Calculated properties

r2SCAN+rVV10//rev-vdW-DF2 predicts that the reaction CH3CH2I* → CH2CH2I* + H* on Ru(0001) precovered with 9.8 O per nm² (1.02 nm² cell) (remark: the same calculation in rev-vdW-DF2 missed its lab check on clean surfaces' barriers; the barrier may be too high, as the path starts above the reactants' lowest state; the clean surface's value is doubtful) has an E_TS(covered) − E_TS(clean), both relative to the gas phase of 1.23 eV.
r2SCAN+rVV10//rev-vdW-DF2 gives the reaction Rh(EtCp)(CO)2* + O* → Rh(cyclo[C(CHCH3)CHCHCHCH])(CO)2* + OH* on Rh(111) precovered with 7.6 O per nm² (1.57 nm² cell) (remark: the same calculation in rev-vdW-DF2 missed its lab check on clean surfaces' barriers; the layer has a lower arrangement that the search missed; the layer rearranges into a higher form than its reference, and a lower one may exist; the search may have missed a lower arrangement of the layer; the slab's lower magnetic state isn't used; the clean surface's cell may differ in width) an E_TS(covered) − E_TS(clean), both relative to the gas phase of 1.46 eV.
rev-vdW-DF2 predicts that the reaction MoH2Cp2* + O* → MoH2(cyclo[CCHCHCHCH])(Cp)* + OH* on Mo(321) precovered with 10.8 O per nm² (cell cross-section 1.67 nm^2) (remark: this method missed its lab check on clean surfaces' barriers; the barrier may be far too high, as the path may not begin at the reactant's lowest pose; the clean surface's cell may differ in width; it binds differently on the clean surface) has an E_TS(covered) − E_TS(clean), both relative to the gas phase of 3.54 eV.
r2SCAN+rVV10//rev-vdW-DF2 predicts that the reaction IrF6* → IrF5* + F* on Ir(211) precovered with 7.3 NH per nm² (1.09 nm² cell) (remark: the same calculation in rev-vdW-DF2 missed its lab check on clean surfaces' barriers; the layer rearranges into a higher form than its reference, and a lower one may exist; the clean surface's value is doubtful) has an E_TS(covered) − E_TS(clean), both relative to the gas phase of 0.47 eV.